ωB97X-D3(BJ) predicts that gaseous LaH(iPr)2⁻ (doublet, rearranged, anion of: hydridodiisopropyllanthanum) has a La-H distance (min.) of 2.231 Å and a La-C distance (min.) of 2.507 Å.